orthorhombic InGa₅P₄As₂ in C222 was studied in HSE, where its computed widest DOS gap near the Fermi level EF equals 1.882 eV and its computed gap between the highest occupied and lowest unoccupied levels equals 1.882 eV.

Within r²SCAN, cubic Ta₃Rh in Pm3̄n is found to have a lattice parameter a of 5.144 Å.